DFT results

Compound; Case; Functional; Remark; Result
otherwise hydrogen-terminated Si(111) surface; reaction GeCl4(g) → GeCl3* + Cl* (dissociative adsorption) at two neighbouring top atoms (bare Si and bare Si), periodic surface cell, 1.15 nm²; HSE06-D3(BJ)//r2SCAN+rVV10; not checked against measurements; "ΔE_ads before reaction (negative if bound) -0.57 eV; overall reaction energy, from the separated reactants to the product -3.52 eV"
α-cristobalite SiO2(101) with 4.9 Q3 silanols (single Si-OH) per nm²; "reaction O-AlMe(OiPr)* + NH3 → O-Al(NH2)(OiPr)* + CH4 (co-reactant's ligand exchange; following O-H* + AlMe2(OiPr) → O-AlMe(OiPr)* + CH4; the grafted Al is bonded to one O and one OH of the surface), periodic surface cell, 1.63 nm²"; r2SCAN+rVV10; not checked against measurements; "ΔE_ads before reaction (negative if bound) -0.85 eV; E(separated products) − E(separated reactants) -0.73 eV; energy change from the separated reactants to the separated products, at the energetically preferred site found -0.95 eV; reaction energy ΔE, separated reactants → adsorbed products (before desorption) -0.90 eV; energy required to desorb the gaseous product 0.16 eV"
otherwise H-covered Si(001)-2×1 with rebonded SB steps; reaction AsH3(g) → AsH2* + H* (dissociative adsorption) at two neighbouring rebonded atoms at a step's foot (bare Ge and bare Ge), 4.73 nm² cell; rev-vdW-DF2//r2SCAN+rVV10; not checked against measurements; "ΔE_ads before reaction (negative if bound) -0.78 eV; overall reaction energy, from the separated reactants to the product -2.05 eV"
amorphous Si3N4 with 4.3 NH2 and 4.3 NH per nm²; "etch step (*N)Si(OH)3 + H2O(g) → *NH + Si(OH)4(g) (H2O breaking the last Si-N back bond; once the site has reacted with 2 H2O), at the Si that starts bonded to O at 1.62, O at 1.64, O at 1.64 and N at 1.75 Å, whose 1.75 Å bond breaks, 1.16 nm² cell"; HSE06-D3(BJ)//r2SCAN+rVV10; "not checked against measurements; one patch of a glass that a learned potential made; one site of one small amorphous model; the surface is metastable, as it has a lower form"; energy of adsorption before reaction (negative = favourable) -0.48 eV
fluorinated monoclinic HfO2(-111) surface at a F coverage of 18.3 nm⁻²; "ligand transfer F* + BCl3 → Cl* + BFCl2, which hands Cl to a top Hf atom (originally bonded to 5 F and 3 O; already with 1 Cl in place of as many F), 1.31 nm^2 surface supercell"; RPBE//r2SCAN+rVV10; "not checked against measurements; the starting surface has a lower form; the surface is metastable, as it has a lower form"; adsorption energy of the reactant in the initial state, negative when bound 0.35 eV
otherwise H-covered 4H-SiC(11-20); "reaction SiF4(g) → SiF3* + F* (dissociative adsorption; SiF3 goes to the C atom and F to the Si atom) at two bonded surface atoms (bare Si and bare C), periodic surface cell, 1.07 nm²"; r2SCAN+rVV10; not checked against measurements; "ΔE_ads before reaction (negative if bound) -0.36 eV; overall reaction energy, from the separated reactants to the product -2.80 eV"
(2×1) Ge(100) with one hydrogen atom chemisorbed on each atom of the surface dimers; etch step (*Ge)2(*GeH)GeH + CF2(g) → (*Ge)(*GeH)GeH-CF2-*Ge (CF2 inserting into the Ge-Ge back bond), supercell cross-section 1.28 nm²; r2SCAN+rVV10; not checked against measurements; "energy of adsorption before reaction (negative = favourable) -0.22 eV; energy of the product state with respect to the non-interacting reactants -1.52 eV"
H-passivated Si(001)-2×1, except at the reaction site, with a single subsurface P atom just below that site; reaction Ge2H6(g) → GeH3* + GeH3* (dissociative adsorption) at the two atoms of one dimer (bare Si and bare Si), periodic surface cell, 2.36 nm²; r2SCAN+rVV10; not checked against measurements; "ΔE_ads before reaction (negative if bound) -0.42 eV; overall reaction energy, from the separated reactants to the product -1.70 eV"
OH-terminated α-Al2O3(0001) with a bridging-OH coverage of 15.3 per nm²; reaction O-H* + MoCl5 → O-MoCl4* + HCl (first ligand exchange), periodic surface cell, 1.37 nm²; RPBE//r2SCAN+rVV10; not checked against measurements; "ΔE_ads before reaction (negative if bound) 0.06 eV; E(separated products) − E(separated reactants) -0.37 eV; energy change from the separated reactants to the separated products, at the energetically preferred site found -0.39 eV; reaction energy ΔE, separated reactants → adsorbed products (before desorption) -0.29 eV; energy required to desorb the gaseous product -0.08 eV"
hydroxylated monoclinic ZrO2(001), with 7.5 bridging OH per nm²; reaction O-H* + Hf(NMe2)4 → O-Hf(NMe2)3* + HNMe2 (first ligand exchange), 1.07 nm² cell; rev-vdW-DF2//r2SCAN+rVV10; "not checked against measurements; crowded by its periodic images"; ΔE_ads before reaction (negative if bound) -1.61 eV